DFT results

MACE-MPA-0 (machine-learned potential) run on Zr6SnGeSi2 in Amm2 finished: shear modulus (Hill average) = 81.12 GPa, Young's modulus (Hill average) = 198.1 GPa, highest zone-centre vibration of the computed cell = 321.9 cm⁻¹, energy of mixing from Zr3GeSi and Zr3SnSi in the Cmmm structure = 7.873 meV/atom, Poisson's ratio (Hill average) = 0.221, longitudinal speed of sound in a polycrystal = 5.845 km/s
optPBE-vdW run on Ga5AlPSb5 in P1, No. 1, neutral Al-on-Sb antisite defect (site 3 of 5), 24-atom cell, from the pure elements (remark: doubtful: it includes the strain energy of another functional's geometry) finished: formation energy = 1.2 eV
PBEsol run on Ti4C2AsP in P-6m2, No. 187, neutral C-on-As antisite defect, 32-atom cell, from the pure elements finished: formation energy = 3.2 eV
PBEsol run on Hf8CN4 in R-3m, As substituting for N (site 2 of 2), 1 in 8 finished: substitution energy = 4.3 eV
HISS+SOC run on Te(010) surface in P212121, No. 19, 8.5 Å film finished: calculated smallest direct gap = 0.997 eV [experiment: bulk Te (P3121): band gap 0.33 eV (0 K, direct)]
HISS run on Ba5Ag(110) surface in P4/mmm, No. 123, 8.8 Å film finished: work function = 2.3 eV
PBEsol run on RbTlZn2Sb2 in P-3m1, (11-20) surface, 4.5 Å film finished: electron affinity = 2.9 eV
HSE06 run on BaCaZnIn in F-43m, (110) surface, 11.1 Å film (remark: doubtful) finished: density of states within about 0.2 eV of the Fermi level = 0.549 states/eV per atom
LDA run on half-Heusler CaAuBi finished: density of states within about 0.2 eV of the Fermi level = 0.120 states/eV per atom
HSE06 run on RbCaCl3(100) surface in P4/mbm, No. 127, 11.0 Å film finished: calculated smallest direct gap = 6.118 eV
HSE06 run on InGa3Al4As8 in Pm finished: calculated widest gap near the Fermi level = 1.564 eV, calculated gap between filled and empty levels = 1.564 eV
PBEsol run on BaAg2Ge2 in I4/mmm, No. 139, Ga dopant on a Ge site, 25% Ga finished: density of states within about 0.4 eV of the Fermi level = 0.392 states/eV per atom
r2SCAN run on SrO2 in C2/c, (010) surface, 5.7 Å film finished: ionization potential = 2.8 eV
PBEsol run on Ba3Sr3AgZn2 in P31m finished: lattice constant a = 8.665 Å, lattice constant c = 5.223 Å
PBEsol run on Hf8Al(100) surface in I4/mmm, No. 139, 9.4 Å film finished: work function = 3.5 eV
PBEsol run on TaCu2Zn3 in P4/mmm, No. 123 finished: lowest optical phonon at the zone centre (negative if imaginary) = 92.25 cm⁻¹
AM05 run on MgY2Au(110) surface in P4/mmm, No. 123, 12.9 Å film finished: density of states within about 0.2 eV of the Fermi level = 1.015 states/eV per atom
PET-OMAD-S (machine-learned potential) run on Hf4PdCu in P4/mmm, No. 123, neutral Pd monovacancy, 54-atom cell, from the pure elements finished: formation energy = 2.2 eV
HSE06+D3(BJ) run on Sn2PtS3Se3 in P3m1 finished: formation energy = -0.5 eV/atom
PET-MAD-S 1.6 (machine-learned potential) run on La8Ge5As in I-4, No. 82, neutral La monovacancy (site 2 of 2), 28-atom cell, from the pure elements finished: formation energy = 3.0 eV
EAM (force field) run on MoPt4 in I4/mmm, No. 139 finished: volume = 15 Å³/atom
SCAN+rVV10 run on ZrTiAs in I4/mmm, No. 139 finished: density of states within about 0.4 eV of the Fermi level = 0.559 states/eV per atom
HSE06 run on Hf3SnSe6Te2, freestanding sheet (remark: doubtful) finished: work function = 5.6 eV
PBEsol run on TbRu2P2(100) surface in I4/mmm, No. 139, 4.0 Å film finished: calculated band gap = 0.0 eV
r2SCAN run on matlockite-type TbOCl(100) surface, 5.8 Å film (remark: doubtful: the cell isn't fully relaxed) finished: ionization potential = 4.2 eV
LDA run on Rb2Cu2STe in Amm2, As substituting for S, 1 in 6 finished: calculated widest gap near the Fermi level = 1.070 eV, calculated gap between filled and empty levels = 0.072 eV
HSE06 run on CaLa2As2(100) surface in P4/mbm, No. 127, 12.0 Å film (remark: doubtful: it includes the strain energy of another functional's geometry) finished: surface energy = 1.3 J/m2
PBEsol+DMFT run on MnRu4FeGa2 in P4/mmm, No. 123 finished: largest lasting moment of a d shell in the paramagnet = 2.954 μB, largest instantaneous moment of a d shell = 3.256 μB
r²SCAN+rVV10 run on Sn2PtSe6 in C2/m, No. 12 finished: mean distance from Sn to its 6 nearest neighbours = 2.708 Å
r2SCAN run on Gd7RuI12 in R-3, Hf substituting for Gd (6-fold site), 1 in 14 finished: substitution energy = 2.8 eV
HSE06 run on Fr2Pd3Te4 in Fmmm finished: electron effective mass = 0.55 m_e
r2SCAN run on Pb2GeSe4 in Ama2 finished: density = 6.641 g/cm³, mean distance to the nearest neighbour = 2.550 Å, lattice constant a = 10.15 Å, lattice constant b = 10.41 Å, lattice constant c = 7.599 Å, mean distance from Pb to its 8 nearest neighbours = 3.291 Å [experiment: Pb2GeSe4 (α, monoclinic, P21/c): density 6.74 g/cm³ (calculated from X-ray cell)]